Q: What does r2SCAN give for WMo2 in P-3m1 (+2.4% uniaxial strain along [0001])?
A: The min. optical phonon freq. at Γ (imag. as negative) is 187.6 cm^-1.

Task: estimate the PBEsol result for barium silicide in P6/mmm (at 0.5 GPa).
Answer: min. optical phonon freq. at Γ (imag. as negative) -80.66 cm^-1

Task: estimate the PBEsol result for AlInO3 in Pm-3m (lattice parameters set to LaAlO3 values).
Answer: min. optical phonon freq. at Γ (imag. as negative) -308.6 cm^-1

Q: What does PBE+D3(BJ) give for 1T-platinum(IV) selenide in P-3m1 (applied [1-100]–[0001] shear of +1.5%)?
A: The min. optical phonon freq. at Γ (imag. as negative) is 159.9 cm^-1.

Task: estimate the SevenNet-0 (machine-learned potential) result for Pt3PdGe2Si2 in Pm.
Answer: min. optical phonon freq. at Γ (imag. as negative) -30.27 cm^-1

Task: estimate the SevenNet-l3i5 (machine-learned potential) result for ordered Ge1.5Sn1.5N4 in R-3m.
Answer: min. optical phonon freq. at Γ (imag. as negative) 60.81 cm^-1

Task: estimate the PET-OMAD-S (machine-learned potential) result for InSc3YN5 in Cm.
Answer: min. optical phonon freq. at Γ (imag. as negative) 114.5 cm^-1

Q: What does PET-OMAD-S (machine-learned potential) give for GaIn2N2As in Imm2?
A: The min. optical phonon freq. at Γ (imag. as negative) is 74.29 cm^-1.

Task: estimate the PBE result for half-Heusler MgLiAs (uniaxial [001] strain of -0.75%).
Answer: min. optical phonon freq. at Γ (imag. as negative) 241.7 cm^-1, average high-frequency dielectric constant 7.916 and polarization-averaged long-wavelength refractive index 2.814

Task: estimate the MACE-MPA-0 (machine-learned potential) result for ordered Hf0.5Zr0.5SnO4 in C2/m.
Answer: min. optical phonon freq. at Γ (imag. as negative) 89.33 cm^-1

Q: What does PBEsol give for ordered GaAs0.75P0.25 in P-43m (lattice parameters set to In4As3P values) (remark: doubtful)?
A: The min. optical phonon freq. at Γ (imag. as negative) is 84.25 cm^-1.

Task: estimate the PBEsol result for ordered Hf0.5Zr0.5O2 in C2/m (lattice parameters set to HfTiO4 values).
Answer: min. optical phonon freq. at Γ (imag. as negative) -104.6 cm^-1

Q: What does LDA give for caesium auride in Pm-3m (uniaxial [111] strain of -0.75%)?
A: The min. optical phonon freq. at Γ (imag. as negative) is 68.00 cm^-1.

Task: estimate the PBEsol result for a 2D sheet of indium(II) telluride.
Answer: min. optical phonon freq. at Γ (imag. as negative) 30.61 cm^-1

Q: What does PBE give for BiRbO2 in C2/c?
A: The min. optical phonon freq. at Γ (imag. as negative) is 54.37 cm^-1.

Q: What does PBE+D4 give for magnesium diiodide in R-3m (under biaxial strain of -0.8% in the (0001) plane)?
A: The min. optical phonon freq. at Γ (imag. as negative) is 64.94 cm^-1.